DFT results

The band of the O-H stretch of hydrogen-bonded OH bonded to Ta (one mode per cell) at the reacting site before the step Ta-O-H* + HfCl4 → Ta-O-HfCl3* + HCl (earlier: TaCl5 binds at O-H and loses Cl as HCl, then H2O replaces the grafted group's Cl with OH, releasing HCl (four times)) on α-cristobalite SiO2(101) with a single-silanol density of 4.9 nm⁻² (1.6 nm² surface cell) was studied in r²SCAN+rVV10 (remark: such values missed their lab check in r2SCAN+rVV10), where its harmonic wavenumber equals 3464 1/cm and its harmonic freq. (deuterated, H → D) equals 2528 1/cm.